Compound, Symmetry, Functional, Result
AuGaSnSe4, I-4, r2SCAN, volume 26.7 Å³ per atom
Ti2PSn, P63/mmc, LDA, formation energy -0.90 eV per atom